{"compound": "InGa3S5", "space_group": "R32", "method": "HSE", "computed band gap [eV]": 1.8}
{"compound": "pyrochlore Lu2V2O7", "method": "HSE", "computed band gap [eV]": 2.1}
{"compound": "Ag3SbSe2S2", "space_group": "C2", "method": "HSE", "computed band gap [eV]": 1.1}
{"compound": "MoS2", "space_group": "P-62c", "method": "HSE", "computed band gap [eV]": 1.7}
{"compound": "InTh4Te3", "space_group": "Im-3m", "method": "r²SCAN+rVV10", "computed band gap [eV]": 0.0}
{"compound": "Nb3Fe3Al2", "space_group": "R-3m", "method": "r²SCAN", "computed band gap [eV]": 0.0}
{"compound": "Mg3CdSe4", "space_group": "I-42m", "method": "HSE", "computed band gap [eV]": 3.1}
{"compound": "Tb3Pd3Ga8", "space_group": "Immm", "method": "r²SCAN", "remark": "4f levels left out", "computed band gap [eV]": 0.0}
{"compound": "Mg6PdTe35O78", "space_group": "P1", "method": "HSE", "computed band gap [eV]": 1.9}
{"compound": "Sr2GeO4 (strontium orthogermanate)", "space_group": "Fddd", "method": "HSE", "computed band gap [eV]": 5.2}
{"compound": "SrSiP2", "space_group": "I-42d", "method": "HSEsol", "computed band gap [eV]": 1.8}
{"compound": "Sc5Hg2B8", "space_group": "P-3m1", "method": "r²SCAN", "computed band gap [eV]": 0.0}